DFT results

Crystal, Space group, Case, experimental value, Method, Remark, Electron affinity [eV]
Cu2GeSe3, Cmc21, "(100) surface, 5.8 Å film", -, hybrid DFT (HSE06), -, 4.07
TiSiO4, P-421m, "(001) face, 11.4-Å-thick slab", -, TASK, -, 2.55
Sc4YN5, I4/m, "(100) face, 14.4-Å-thick slab", -, DFT (PBEsol), -, 3.34
Mn2GeI6, P-31m, "two-dimensional structure, 1 ML", -, DFT (r2SCAN), not the ground state, 3.46
ScSiSe3, R-3, "two-dimensional structure, 2 layers thick", -, r²SCAN+D3(BJ), -, 4.87
Sc2Sb2Se3Te3, Cm, "two-dimensional structure, 1 ML", -, HSEsol+SOC, doubtful, 4.22
SnSSe, C2/c, "two-dimensional structure, 2 layers thick", -, mBEEF, -, 5.29
WTe2, -, "Se incorporated on the Te sublattice in a sheet, dopant: Se, 4.17%", -, TPSS, -, 3.67
PbCa3H2, Cmcm, "(110) face, 20.8-Å-thick slab", -, BEEF-vdW, -, 3.03
Sn3GeO8, Immm, "(010) face, 9.9-Å-thick slab", -, DFT (LDA), -, 6.95
Ni2SeS3, -, sheet, -, GAM, -, 5.11
double perovskite CaBa2TeO6, -, "(110) face, 11.8-Å-thick slab", -, MS0, -, 2.50
GaIn3TeSe3, Pm, "two-dimensional structure, 1 ML", -, HSE06+D3(BJ), doubtful, 3.73
AgCaSb, Pnma, "(010) face, 9.1-Å-thick slab", -, DFT (PBEsol), -, 3.34
ZnSe, R3m, "(11-20) face, 8.0-Å-thick slab", ZnSe (F-43m): electron affinity = 4.09 eV (approximate value), DFT (PBEsol), -, 3.71
Ca2SrTe3, Immm, "(010) face, 9.6-Å-thick slab", -, SCAN+rVV10, -, 2.60
CaBaLi2P2, P-3m1, "(11-20) face, 6.6-Å-thick slab", -, DFT (PBEsol), -, 2.57
SrLiAs, Pnma, "(010) face, 4.5-Å-thick slab", -, hybrid DFT (HSE06), -, 2.20
2H-BaNiO3, P63/mmc, "(11-20) surface, 8.4 Å film", -, r²SCAN+rVV10, -, 4.28
PtSn2ZrSe8, C2, "two-dimensional structure, 1 ML", -, DFT (r2SCAN), -, 5.09
Ga3AlP3Sb, R3m, "(11-20) surface, 7.9 Å film", -, DFT (PBEsol), -, 4.20
IrBiO4, P21/c, "(001) surface, 3.7 Å film", -, r²SCAN+D3(BJ), -, 4.64
Ga2In3P5, I-4m2, "(100) face, 4.0-Å-thick slab", -, v2-sregTM, -, 3.86
GaZn2AgO4, I-42m, "(100) face, 4.8-Å-thick slab", -, DFT (r2SCAN), -, 5.41